Computed values

Ca2Au2Pb (space group P4/mbm), (100) surface, 3.9 Å film by PBE+D3 (remark: doubtful) → density of states N(E) averaged over approximately EF ± 0.2 eV 0.536 states/eV per atom
Mn2VSi(110) (space group Fm-3m), film 5.9 angstroms in thickness by GGA-PBE (remark: doubtful) → density of states N(E) averaged over approximately EF ± 0.2 eV 0.829 states/eV per atom, spin polarisation near the Fermi level -38.49 %, max. atomic spin moment ms 2.055 μ_B
YCI (space group C2/m), 2D form, 1-layer by vdW-DF-cx → density of states N(E) averaged over approximately EF ± 0.2 eV 0.280 states/eV per atom
TiHf2N3(001) (space group Immm), film 4.7 angstroms in thickness by GGA-PBEsol → density of states N(E) averaged over approximately EF ± 0.2 eV 0.723 states/eV per atom
AlB2-type ZrB2 by GGA-PBEsol → density of states N(E) averaged over approximately EF ± 0.2 eV 0.105 states/eV per atom
NiPd2IrSi2(11-20) (space group P3m1), film 7.9 angstroms in thickness by GGA-PBEsol → density of states N(E) averaged over approximately EF ± 0.2 eV 0.542 states/eV per atom
Ta2ZrC3 (space group P-3m1) by GGA-PBEsol → density of states N(E) averaged over approximately EF ± 0.2 eV 0.293 states/eV per atom
Al4CuRu(100) (space group P4/nmm), film 4.1 angstroms in thickness by WC → density of states N(E) averaged over approximately EF ± 0.2 eV 0.597 states/eV per atom
Cu3InO2 (space group R-3m) by GGA-PBEsol → density of states N(E) averaged over approximately EF ± 0.2 eV 0.089 states/eV per atom
PtCu2Al2, (001) film, about 13 Å thick ({110} on the underlying tetragonal axes), with Ni for the outermost Cu by PBE+rVV10L → density of states N(E) averaged over approximately EF ± 0.2 eV 0.316 states/eV per atom
MoZrS4 (space group Pmmn), 2D form, number of layers: 2 by PBE+D3(BJ) → density of states N(E) averaged over approximately EF ± 0.2 eV 0.601 states/eV per atom
AgScGe, slab cut parallel to the (10-10) plane, film thickness ~8 Å, plane indexed on the ordered lattice, Zn replacing the outermost Ag atoms by GGA-PBEsol → density of states N(E) averaged over approximately EF ± 0.2 eV 0.772 states/eV per atom
GaCCl (space group P-3m1), 2D form, 1-layer by LDA → density of states N(E) averaged over approximately EF ± 0.2 eV 0.120 states/eV per atom
Sc3Y2N5, slab cut parallel to the (100) plane, around 10 Å thick, {211} surface in the parent cubic setting, substitutional In on the outermost Y sites by GGA-PBEsol → density of states N(E) averaged over approximately EF ± 0.2 eV 0.501 states/eV per atom
SnCuO2 (space group P4mm), 2D form, number of layers: 2 by rev-vdW-DF2 → density of states N(E) averaged over approximately EF ± 0.2 eV 0.272 states/eV per atom
Rh2CeP2(100) (space group P4/nmm), film 6.2 angstroms in thickness by WC → density of states N(E) averaged over approximately EF ± 0.2 eV 1.329 states/eV per atom